{"formula": "BaCoOS", "sg": "Cmcm", "case": "(010) surface, ending in S over Ba", "xc": "DFT (r2SCAN)", "specific surface energy [J m-2]": 0.6}
{"formula": "beta-gallium(III) oxide", "sg": "C2/m", "case": "zinc–zinc defect pair (Zn_Ga–Zn_Ga)", "xc": "DFT (r2SCAN)", "binding energy Eb ((Zn_Ga–Zn_Ga)[0] formed from Zn_Ga[0] + Zn_Ga[0], energy cost of separating the pair) [eV]": 0.39, "binding energy Eb ((Zn_Ga–Zn_Ga)[-1] formed from Zn_Ga[-1] + Zn_Ga[0], energy cost of separating the pair) [eV]": 0.25, "binding energy Eb ((Zn_Ga–Zn_Ga)[-2] formed from Zn_Ga[-1] + Zn_Ga[-1], energy cost of separating the pair) [eV]": -0.35}
{"formula": "BaSnSiSe4", "sg": "P2_1/m", "case": "(10-1) face, outermost layer Sn, subsurface Se, from the bulk band edges", "xc": "r²SCAN+rVV10", "ionization potential (IP) [eV]": 5.0}
{"formula": "Nb2Ir2InSb", "sg": "I-42d", "case": "(101) surface, ending in half a plane of Ir over NbSb", "xc": "DFT (r2SCAN)", "azimuthally averaged tensile surface stress [N/m]": 2.2}
{"formula": "hexagonal Mn3Ge", "case": "dilute carbon substituting for germanium (C_Ge)", "xc": "DFT (r2SCAN)", "enthalpy of dissolution per solute atom at saturation [eV]": 2.44, "volume change of the host lattice [Å³ per solute atom]": 4.2, "magnetic moment m of the solute [Bohr magnetons]": 0.2}
{"formula": "C4H3Cl4O4Rb", "sg": "P-1", "xc": "r²SCAN+rVV10", "vertical distance between the top and bottom atoms of a layer [Å]": 9.45, "centre-to-centre layer separation in the crystal [Å]": 10.93, "closest interlayer contact distance [Å]": 2.85}
{"formula": "YCuOTe", "sg": "P4/nmm", "case": "(001) face, outermost layer a half layer of Cu, subsurface Te, from the bulk band edges", "xc": "DFT (r2SCAN)", "E_vac − E_CBM [eV]": 3.1}
{"formula": "cubic diamond (carbon)", "case": "nitrogen–hydrogen defect pair (N_C–H_i)", "xc": "hybrid DFT (HSE06)", "total spin moment for q = +1 [Bohr magnetons]": 1, "total spin moment for q = 0 [Bohr magnetons]": 0}
{"formula": "Al2O3", "case": "Sn migration by the interstitial mechanism, corundum, charge 0", "xc": "RPA+ on r²SCAN's orbitals", "remark": "In r2SCAN a form with the displaced host atom further from the guest, or the host further rearranged, lies up to 0.4 eV below the lowest compact form; this method missed its lab check", "migration energy barrier for 3D percolation [eV]": 2.12}
{"formula": "Mg4P6N12S", "sg": "I-43m", "case": "interstitial H", "xc": "r²SCAN with HSE06 band edges", "(+1/-1) thermodynamic transition level above the valence band edge [eV]": 3.94, "(+1/-1) thermodynamic transition level below the conduction band edge [eV]": 2.41}
{"formula": "K8Na3Tl13", "sg": "R-3m", "case": "(0001) face, outermost layer 3 Tl, subsurface K and, on the other side, outermost layer 3 Na, subsurface 3 Tl", "xc": "DFT (r2SCAN)", "avg. surface energy γs [J m-2]": 0.35, "average isotropic surface stress (positive = tensile) [N/m]": 0.3}
{"formula": "FexCo1−xSi (x = 0.25)", "sg": "P2_13", "case": "random substitutional alloy", "xc": "DFT (r2SCAN)", "mean abs. μ_spin in Co spheres [Bohr magnetons]": 0.29, "mean abs. μ_spin in Fe spheres [Bohr magnetons]": 0.86}